r2SCAN+rVV10 run on Lu2Cd3S6 (C2/m) finished: shear modulus = 32 GPa, Young's modulus = 81 GPa
r2SCAN+U run on ramsdellite TiO2 (Pnma), no spin finished: shear modulus = 59.4 GPa, Young's modulus = 146 GPa; vs experiment: TiO2 (phase not stated): Young's modulus 283 GPa (298 K, isotropic average from single-crystal elastic constants); TiO2 (tetragonal): shear modulus 113 GPa (polycrystal, 293 K)
r2SCAN+rVV10 run on CsNaLa2O4 (P-1) finished: shear modulus = 28 GPa, Young's modulus = 73 GPa
r2SCAN+rVV10 run on tetragonal V2Ba3O5I2 (I4/mmm) finished: shear modulus = 30 GPa, Young's modulus = 74 GPa
r2SCAN run on W8B6C5 (R-3m) finished: shear modulus = 276.6 GPa, Young's modulus = 663 GPa
r2SCAN run on orthorhombic Cr2Eu4N5H3 (Pmmm) finished: shear modulus = 85 GPa, Young's modulus = 212 GPa
r2SCAN+rVV10 run on orthorhombic ZnSiN2 (Pna21) finished: shear modulus = 126 GPa, Young's modulus = 318 GPa
r2SCAN run on EuCuSi (P63/mmc) finished: shear modulus = 38 GPa, Young's modulus = 97 GPa